Calculated properties

Sc4Ti2C5 in C2/m, monoclinic
functional: r2SCAN
density: 3.82 g/cm³
energy above competing phases: 66 meV/atom
cohesive energy: 6.48 eV/atom
states at Fermi level: 0.11 per eV per atom

YWB4 in Pbam, (110) surface
functional: r²SCAN+rVV10
surface energy: 2.97 J/m²

Cu2MgO4 in P2/c, monoclinic
functional: r2SCAN
formation energy: -1.22 eV per atom

Zr7TiNi4 in Imma
functional: r2SCAN
shear modulus: 28 GPa
Young's modulus: 79 GPa

Sc3HfN4 in Cmmm
functional: PBEsol
density: 6.86 g/cm³
energy above competing phases: -4 meV/atom
states at Fermi level: 0.15 per eV per atom

Na4In3AlTe8 in P-42m, tetragonal
functional: r²SCAN+rVV10
magnetic moment: 0.00 μB per atom

Ca2Cu3O5 in Cmmm, orthorhombic
functional: r²SCAN+U
free path beyond which half of the heat is carried at 300 K by the Boltzmann equation in r2SCAN+U: 8.6 nm
share of the heat-carrying phonons' scattering that is by four-phonon collisions at 300 K by the Boltzmann equation in r2SCAN+U: 15.4 %
share of the lattice thermal conductivity in r2SCAN+U at 300 K that is left in grains of 50 nm: 77 %

TlHg3Cd3SnAs3Se12 in R3, rhombohedral, (11-20) surface
functional: r²SCAN+rVV10
remark: may be polar
surface energy: 0.48 J/m²

BaSiC in P2, monoclinic, compare: mixture
functional: BEEF-vdW against the same mixture relaxed again
energy in BEEF-vdW above the mixture of its competing phases: 114 meV per atom

MnZrCl4 in P3m1, trigonal
functional: r²SCAN+U+rVV10
formation energy: -1.77 eV per atom

LiGe in I41/amd, tetragonal
functional: r2SCAN
formation energy: -0.27 eV per atom

MgThV2O8 in P21, monoclinic
functional: r²SCAN+U
density: 5.00 g/cm³
energy above competing phases: 42 meV/atom

TiO(SeO3) in C2/c, monoclinic
functional: r²SCAN+D4
shear modulus: 42 GPa
Young's modulus: 104 GPa

ordered Mg0.5Cd0.5Te in R3m, rhombohedral
functional: r²SCAN+rVV10
shear modulus: 13 GPa
Young's modulus: 36 GPa

Mn3Ni2Cu in P-3m1, trigonal
functional: r2SCAN
density: 7.61 g/cm³
cohesive energy: 4.00 eV/atom
states at Fermi level: 0.483 per eV per atom

Na2BiInSe4 in P2/c, monoclinic
functional: r2SCAN
electronic permittivity: 10.70
lowest optical vibration: -60 cm⁻¹
highest vibration at Γ, with the longitudinal shift: 222 cm⁻¹
largest principal refractive index: 3.44
mean Born charge of In: 5.33 e